{"compound": "initially bare Al(110), after adsorbing 6.7 I per nm²", "system": "removal of one surface atom as AlI(g), 0.90 nm² cell", "method": "r2SCAN+rVV10", "remark": "not checked against measurements; an upper bound", "minimum removal energy over the sites sampled, any ligands coming from the surface [eV]": 2.57}
{"compound": "TiN(111), with a full layer of O in the places of the next N, after adsorbing 12.9 F per nm²", "system": "removal of one surface atom as TiF4(g), 0.93 nm² surface cell", "method": "rev-vdW-DF2//r2SCAN+rVV10", "remark": "not checked against measurements; a rebuilt layer, which a real surface needn't reach; an upper bound", "minimum removal energy over the sites sampled, any ligands coming from the surface [eV]": 1.61}
{"compound": "rearranged form of bare monoclinic HfO2(001), after replacing 8.5 O per nm² by 2 F each", "system": "removal of one surface atom as HfF4(g), 1.05 nm² cell", "method": "RPBE//r2SCAN+rVV10", "remark": "not checked against measurements; a rebuilt layer, which a real surface needn't reach; an upper bound", "minimum removal energy over the sites sampled, any ligands coming from the surface [eV]": 0.46}
{"compound": "hydroxylated bixbyite Y2O3(111) (3.1 bridging OH/nm²) after adsorption of 4.1 HF/nm²", "system": "removal of one surface atom as YF3(g), 1.94 nm² surface cell", "method": "RPBE//r2SCAN+rVV10", "remark": "not checked against measurements; an upper bound", "minimum removal energy over the sites sampled, any ligands coming from the surface [eV]": 3.51}
{"compound": "rearranged form of bare β-Ga2O3(010), after replacing 5.1 O per nm² by 2 Br each", "system": "removal of one surface atom as GaBr3(g), 1.37 nm² cell", "method": "RPBE//r2SCAN+rVV10", "remark": "not checked against measurements; a rebuilt layer, which a real surface needn't reach; an upper bound", "minimum removal energy over the sites sampled, any ligands coming from the surface [eV]": -0.54}
{"compound": "O-covered W(110) at a coverage of 21.2 O atoms/nm², starting from the clean surface", "system": "removal of one surface atom as WO2(g), 0.85 nm² surface cell", "method": "r2SCAN+rVV10", "remark": "not checked against measurements; a rebuilt layer, which a real surface needn't reach; an upper bound; this coverage is unstable against its neighbours, or a lower structure was missed", "minimum removal energy over the sites sampled, any ligands coming from the surface [eV]": 6.16}
{"compound": "initially bare monoclinic ZrO2(-111), after adsorbing 6.8 HBr per nm²", "system": "removal of one surface atom as ZrBr4(g), 1.33 nm² cell", "method": "r2SCAN+rVV10", "remark": "not checked against measurements; a rebuilt layer, which a real surface needn't reach; an upper bound", "minimum removal energy over the sites sampled, any ligands coming from the surface [eV]": 4.60}
{"compound": "I-covered Ir(111) at a coverage of 7.9 I atoms/nm², starting from the clean surface", "system": "removal of one surface atom as IrI3(g), 0.76 nm² surface cell", "method": "rev-vdW-DF2//r2SCAN+rVV10", "remark": "not checked against measurements; an upper bound", "minimum removal energy over the sites sampled, any ligands coming from the surface [eV]": 5.34}